First-principles data

compound	case	method	carbon-13 contact hyperfine coupling [MHz]	axial component b of the carbon-13 hyperfine tensor (A∥ = a + 2b) [MHz]	N↑ − N↓ in the atom's Voronoi cell [electrons]
4H-silicon carbide	iron interstitial defect, 4H polytype, charge 0, spin 1, about C3v symmetry, nucleus: C with 4 Si at 1.88 to 1.89 Å, 4.63 Å from the atom with the most spin, mean of 3 alike	DD-PBE0 on HSE06 geometries	4.14	0.80	0.013